DFT results

When the gas-phase dissociation ZrCl3(Me-amd)⁺ → ZrCl3⁺ + Me-amd (Me-amd: N,N'-dimethylacetamidinato) is calculated with ωB97M-V//ωB97X-D3(BJ) (remark: not checked against measurements), the D(0 K) is 4.38 eV. When the reaction of adsorbed WO₂Cl₂ with adsorbed SiH₃ to form adsorbed WO₂Cl and SiH₃Cl on W(110) is calculated with harmonic transition-state theory on r2SCAN+rVV10//rev-vdW-DF2 (remark: the same calculation in rev-vdW-DF2 missed its lab check on barriers; a pose with a barely broken bond is lower), the lg(kf/s⁻¹) at 200 °C, site-normalised, unit coverages is 0.1, the lg(kf/s⁻¹) at 300 °C, site-normalised, unit coverages is 2.4 and the lg(kf/s⁻¹) at 400 °C, site-normalised, unit coverages is 4.0. When the transition state of the gas-phase reaction Zr(N(CH3)2)4 + cyclo[NHSiH2NHSiH2] → Zr(NHSiH2NHSiH2N(CH3)2)(N(CH3)2)3 (singlet path, step 2 of 2; second reactant: a molecular model of a silazane ring of two Si; surface modeled: silicon nitride) is calculated with ωB97X-D3(BJ), the modulus of the imaginary frequency ω‡ is 90 1/cm and the sum of Hirshfeld charges on the atoms of the first reactant is 0.17 e. We ran r2SCAN+rVV10//rev-vdW-DF2 on the reaction Ru(dmpd)* → Ru(CH3C(CH)CHC(CH2)CH3)* + H* on Ru(0001) (dmpd: 2,4-dimethylpentadienyl) (remark: the same calculation in rev-vdW-DF2 missed its lab check) and found that its Ea from the adsorbed reactant is 0.42 eV. We ran rev-vdW-DF2 on Ru(CH₃NC(CH₃)NCH₂) adsorbed on Al-terminated RuAl(100) (remark: this method missed its lab check) and found that its ΔE_form (ref. Ru(s), CH₄(g), NH₃(g), H₂(g)) is 4.17 eV. We ran HSE06 on r2SCAN+rVV10 geometries on an unsupported (001) nanosheet comprising 6 cationic layers of m-HfO₂ (P21/c) (each surface carrying 2 added HF per 26 Å²) (remark: not checked against measurements; sensitive to the arrangement of H; the k-mesh can miss a band edge) and found that its ionization potential (IP) at the face with the higher vacuum level is 8.80 eV, its ionization potential (IP) at the face with the lower vacuum level is 8.20 eV, its electron affinity (EA) at the higher-vacuum-level face is 3.02 eV, its depth of the conduction band minimum below the lower of the two surface vacuum levels is 2.43 eV and its calculated Eg (counting any surface states) is 5.78 eV. When gaseous Ta(SiCl2I)I4 is calculated with ωB97X-D3(BJ), the magnitude of the dipole moment is 0.37 D. We ran DFT (PBEsol) on the step edge parallel to [010] between (100) terraces of cubic titanium mononitride (TiN) [Fm3̄m, no. 225] (vicinal (201), 4.2 Å terraces, step height 1 ML, no reconstruction, Ti site with CN = 4 for r_cut = 2.53 Å) and found that its displacement Δz from the ideal bulk site along the outward normal of the vicinal surface is -0.17 Å, its mean signed deviation of bond lengths from their bulk values is -3.9 % and its centroid of the occupied d-projected DOS with respect to EF is -3.33 eV. We ran r2SCAN-D4//ωB97X-D3(BJ) on the P⁺ + Cl + 2e⁻ channel of gas-phase PCl electron ionization (remark: not checked against measurements) and found that its minimum energy thermochemically required for the reaction at 0 K is 14.12 eV. We ran LC-ωPBE-D3(BJ)/SMD//B3LYP-D4 on the scission of the Si-N bond of Si(OH)₃-NHSiH₃ (a Si3N4 model cluster) by H₂F₃⁻ in aqueous solution (associative attack at 1 molar etchant, with 3 more water molecules included explicitly) (remark: this method missed its lab check) and found that its Gibbs free energy of association of the separated reactants into the reactant complex at 25 °C is 11.5 kJ/mol, its Gibbs free energy change at 25 °C from the separated reactants to transition state 1 (Si-F bond-forming step) is 58.0 kJ/mol, its Gibbs free energy of the intermediate (adduct) relative to the separated reactants at 25 °C is -3.4 kJ/mol, its ΔG(isolated reactants → transition state 2) for cleavage of the Si–N bond at 25 °C is 6.6 kJ/mol and its ΔG of the product complex vs. separated reactants (25 °C) is -38.4 kJ/mol. When an adlayer of atomic Cl on Si-terminated ZrSi2(021) (axes c < a < b) (0.92 nm² cell) is calculated with rev-vdW-DF2, the Φ at 1.1 adsorbates per nm² is 4.88 eV, the average Bader charge per adsorbate at a coverage of 1.1 nm⁻² is -0.72 e, the Φ at 3.3 adsorbates per nm² is 4.68 eV, the average Bader charge per adsorbate at a coverage of 3.3 nm⁻² is -0.71 e, the Φ at 4.4 adsorbates per nm² is 5.04 eV and the average Bader charge per adsorbate at a coverage of 4.4 nm⁻² is -0.71 e. When the ionizing electron–RhH(OAc)₂ collision in the gas phase that yields the RhH(OAc) cation, a neutral OAc fragment and 2 free electrons is calculated with B2GP-PLYP-D3(BJ)//ωB97X-D3(BJ) (remark: not checked against measurements), the minimum energy thermochemically required for the reaction at 0 K is 11.98 eV. We ran rev-vdW-DF2 on the reaction CO2* → CO* + O* on Si-terminated MnP-type RhSi(011) (axes b < a < c) (remark: this method missed its lab check) and found that its Ea from the adsorbed reactant is 0.64 eV and its ETS relative to the gas-phase reactant is -0.12 eV. We ran optB88-vdW//rev-vdW-DF2 on H₂O* + I* → HI* + OH* on Si-terminated TaSi₂(101̄2) (remark: the same calculation in rev-vdW-DF2 missed its lab check; the surface itself rearranges) and found that its ETS − EIS, with the reactants adsorbed separately as the initial state is 0.85 eV. When an interstitial P atom (Pᵢ) in zinc blende cadmium(II) sulfide [F4̄3m, no. 216] (growth conditions chosen to minimise the dopant's formation energy, P chemical potential 0 eV referenced to the element) is calculated with r2SCAN with HSE06 band edges (remark: a lower state may be missing; an unsure finite-size correction; not checked against measurements), the formation energy in the +3 charge state with the Fermi level at the valence band maximum is 0.02 eV. We ran DD-RSH-CAM on Ta replacing Ga (TaGa) in alpha-gallia and found that its ZPL for capture of a valence-band hole (initial charge state +1) is 5.35 eV, its lattice reorganization energy λ (h⁺ capture, initial q = +1) is 1.17 eV, its ⟨ħω⟩ (h⁺ capture, initial q = +1) is 81 meV, its lower limit of the Huang-Rhys parameter for hole capture at q = +1 is 14.5, its classical activation barrier to radiationless hole capture at a centre of charge +1 is 3.75 eV and its vertical emission energy for radiative hole capture by the +1 state is 4.18 eV. We ran B3LYP-D4/C-PCM with no outer waters on [WO(C₆H₄O₂)(OH)₂(H₂O)](aq) (distorted octahedral, singlet, ligand bound by 2 phenolic O; ligand, in any protonation state: catecholate) and found that its O–H bond length of the H with the most positive partial charge is 0.972 Å, its ZPVE is 373.0 kJ/mol and its W coordination number is 6. We ran ωB97M-V//ωB97X-D3(BJ) on the gas-phase dissociation HfCpCl → HfCl + Cp (remark: not checked against measurements; a ground state's spin is unsure; spin-contaminated) and found that its dissociation energy at 0 K is 4.63 eV. When cleavage along the (101̄1) plane of hexagonal carborundum (SiC) [P6₃mc, no. 186] (4H polytype, cleaved between atomic layers 0.48 Å apart, giving one Si-terminated and one C-terminated surface) is calculated with PBEsol on rescaled r2SCAN geometries (remark: not checked against measurements; may depend on the slab's thickness), the relaxed W_sep (1×1 cell, total for the two surfaces) is 6.60 J/m2 and the rigid decohesion energy (sum over both surfaces, no relaxation) is 8.32 J/m2. When Fd-3m Ge_(1−x)B_x with x = 1.56% (6.8×10²⁰ substitutional B atoms per cm³) (neutral dopants in a periodic supercell, undoped r2SCAN lattice parameters, without SOC, CBM taken at L) is calculated with LAK on r2SCAN geometries (remark: not checked against measurements), the energy separation of the Γ valley from the lowest conduction band minimum in the undoped crystal is 0.032 eV, the change from undoped to doped in the band-edge-referenced energy of the conduction valley at k = 0 is -0.013 eV, the energy of the Δ valley (0.81 of the way from Γ to X) above the conduction band minimum in the undoped host is 0.301 eV and the dopant-induced change in the offset from the band edge of the conduction valley at 0.81 of the Γ–X line is 0.016 eV. We ran DFT (r2SCAN) on one additional O atom incorporated in an amorphous WN matrix (averaged over cells) (remark: not checked against measurements; the glass itself settled at a site, which makes this unsure; one hop may have a higher saddle; an unconverged hop may be higher; leaves out a cell with no converged saddle; a learned potential made the glass) and found that its zero-point correction to the activation energy of diffusion is -0.03 eV. When methoxo(methyl)bis(methylcyclopentadienyl)hafnium adsorbed on a full inhibitor layer of acetic acid (bound by AcOH + OH* → C2H3O2* + H2O; 3.4 per nm²), less one molecule per cell, on amorphous SiO₂ with 4.1 OH/nm² (surface cell area 1.45 nm²) is calculated with r2SCAN+rVV10 (remark: one patch of a glass that a learned potential made; the slab has a lower form), the shortest oxygen–hydrogen distance, from the molecule to the surface is 1.62 Å, the h(Hf) of the precursor above the uppermost heavy atom of the unperturbed layer is 0.1 Å and the net Bader charge of the adsorbed molecule is 0.06 e. We ran DFT (r2SCAN) on bcc tungsten (110) surface beneath a thin Al₂O₃ film quenched from the melt (layer with 48 atoms nm⁻², mean of 2 structures, cell cross-section 114 Å²) (remark: a learned potential made the layer) and found that its mean W–Al bond distance across the interface between added atoms and substrate is 2.88 Å and its mean W–O bond distance across the interface between added atoms and substrate is 2.17 Å. When Au on Zn's site in ZnInGaO4 [R3m] (in the growth that favours it most, with chemical potentials relative to the elements of 0 eV for Au and -2.18 eV for Zn) is calculated with r2SCAN with HSE06 band edges (remark: the defect may not keep this charge in a larger cell; an unsure finite-size correction; not checked against measurements), the formation energy in the +3 charge state with the Fermi level at the valence band maximum is 1.02 eV.